Calculated properties

1. Sc2Ga3AlN6 [C2/m], (100) surface, 13.6 Å film: DFT-r2SCAN E$_{surf}$ 2.26 J m-2
2. Ca$_{4}$BiTe$_{2}$Br [I4/mmm]: B3LYP+SOC calculated widest band gap in the vicinity of the Fermi level 2.118 eV, calculated energy gap between occupied and unoccupied states 2.118 eV
3. Zr$_{4}$CoCu$_{3}$ [Pmm2]: DFT-r2SCAN lattice parameter along the a axis 3.276 Å, b lattice parameter 4.132 Å, cell parameter along the c axis 10.13 Å
4. stannite CZTSe, substitutional Te impurity at the Cu site, 1 of 8 replaced: DFT-r2SCAN lattice parameter along the a axis 5.745 Å, cell parameter along the c axis 11.52 Å, mean dopant–neighbour distance over the 4 closest atoms 2.871 Å, change in cell volume per atom 2.728 %